Relaxed structures from a DFT study of a free-standing (111) film of 3 cation layers cut from monoclinic (P21/c) Hf0.5Zr0.5O2; Hf and Zr in alternate planes, with 4 H2O taken up on each face per 49 Å² cell

They can include metastable forms, forms that only their symmetry keeps from distorting, and reference structures, such as a clean host or a free molecule. Many lattices were held, and may come from another functional. Learned potentials proposed many of the starting structures, and made any amorphous part.

A film (16 H, 6 Hf, 32 O and 6 Zr atoms), relaxed in r2SCAN+rVV10:
60
Lattice="7.2949 0 0 -3.1298 6.7151 0 0 0 25.3" pbc="T T F"
H 1.23 1.351 6.998
H 4.139 0.007 7.297
O 4.593 0.854 7.427
H 3.898 1.534 7.431
H 3.444 4.883 7.408
O 1.623 2.087 7.482
H 0.893 2.769 7.513
H -1.336 3.726 7.728
O 4.097 4.572 8.042
O -0.481 3.525 8.141
H -2.007 5.667 8.25
H -0.491 2.072 8.634
O -1.199 6.142 8.609
O 1.64 5.387 9.005
O -0.355 1.176 9.096
O 3.514 2.069 9.493
Zr 5.05 0.581 9.776
Zr 1.711 1.15 9.778
Hf 3.216 4.178 9.904
Hf -0.154 4.664 9.887
O 1.29 3.193 10.314
O 5.231 4.194 10.463
O 0.056 6.571 10.796
O 3.128 5.98 10.938
O 5.45 1.599 11.544
O 1.111 0.98 11.763
O 3.255 3.487 11.976
O -0.138 4.352 12.128
Zr 5.256 3.406 12.452
Zr 1.41 2.946 12.614
Hf 6.53 0.196 12.728
Hf -0.448 6.437 12.887
O -2.359 5.524 13.211
O 1.556 6.367 13.34
O -0.474 2.144 13.597
O 2.528 1.526 13.79
O 1.714 3.867 14.401
O 4.746 3.268 14.566
O -0.418 5.64 14.853
O 3.507 6.676 15.027
Hf 2.896 2.551 15.544
Zr -2.337 5.196 15.465
Zr 1.589 5.68 15.453
Hf 6.219 1.982 15.564
O 4.411 1.085 15.86
O 1.002 1.963 16.187
O 3.167 4.451 16.355
H 1.143 1.095 16.683
O -1.259 3.681 16.734
H -0.465 4.164 17.105
O -1.984 6.341 17.22
O 0.692 5.299 17.337
H -1.128 6.138 17.632
H 7.09 0.391 17.804
O 6.338 1.055 17.804
H 3.978 1.599 17.864
O 3.266 2.262 17.869
H 3.688 3.122 18.02
H 1.35 5.005 17.974
H -0.612 1.805 18.302
